Calculated properties

r2SCAN meta-GGA predicts that a V_O–H pair near the SiO2/GaN heterointerface on the polar faces (1.4 Å deep in a-SiO2 on N-face GaN (000-1), interface 2) (remark: one site in one model; a metastable level in HSE06; the passivant doesn't stay bonded at the defect; a nearby site is lower; a lower state of another sort isn't counted; the same calculation in HSE06 missed its lab check) has a thermodynamic charge transition level ε(+2/+1) referenced to the GaN valence band maximum of 0.39 eV.